{"formula": "WAlSi", "sg": "Fdd2", "case": "spin-orbit: if heavy", "xc": "the Boltzmann equation for a metal (on r²SCAN's electron-phonon coupling, with PBEsol's spin-orbit correction)", "resistivity due to electron-phonon scattering at 300 K [μΩ cm]": 34.10, "phonon-limited resistivity at 300 K along the most conductive direction (r2SCAN, with any spin-orbit correction) [μΩ cm]": 29.09, "resistivity anisotropy ρ_max/ρ_min (r2SCAN, with any spin-orbit correction)": 1.45, "electron λ_mfp(300 K) [nm]": 5.5, "Drude relaxation time at 300 K (r2SCAN, with any spin-orbit correction) [fs]": 12.8, "300 K resistivity of 8-nm-wide square nanowires from r2SCAN, corrected for spin-orbit interaction where applicable [μΩ cm]": 47.9}
{"formula": "Sc3AlO", "sg": "Pm-3m", "case": "spin-orbit: if heavy", "xc": "phonons alone in r²SCAN, at 300 K", "resistivity due to electron-phonon scattering at 300 K [μΩ cm]": 31.47, "conduction-electron mean free path at 300 K calculated with r2SCAN plus any correction for spin-orbit interaction [nm]": 4.6}
{"formula": "Cu2Hf", "sg": "I4/mmm, #139", "case": "spin-orbit: if heavy", "xc": "the Boltzmann equation for a metal (on r²SCAN's electron-phonon coupling, with PBEsol's spin-orbit correction)", "resistivity due to electron-phonon scattering at 300 K [μΩ cm]": 37.87, "phonon-limited resistivity at 300 K along the most conductive direction (r2SCAN, with any spin-orbit correction) [μΩ cm]": 33.10, "resistivity anisotropy ρ_max/ρ_min (r2SCAN, with any spin-orbit correction)": 1.61, "conduction-electron mean free path at 300 K calculated with r2SCAN plus any correction for spin-orbit interaction [nm]": 7.5, "Drude relaxation time at 300 K (r2SCAN, with any spin-orbit correction) [fs]": 14.4, "300 K resistivity of 8-nm-wide square nanowires from r2SCAN, corrected for spin-orbit interaction where applicable [μΩ cm]": 52.8}
{"formula": "YRhGa3Ge", "sg": "Cmcm", "case": "spin-orbit: if heavy", "xc": "phonons alone in r²SCAN, at 300 K", "resistivity due to electron-phonon scattering at 300 K [μΩ cm]": 27.55, "conduction-electron mean free path at 300 K calculated with r2SCAN plus any correction for spin-orbit interaction [nm]": 7.3}